First-principles data

* CsRb3F3 (Pm-3m): r²SCAN shear modulus 10 GPa, E 25 GPa
* Y2Co2IrB6 (Cmmm): r²SCAN shear modulus 148 GPa, E 361 GPa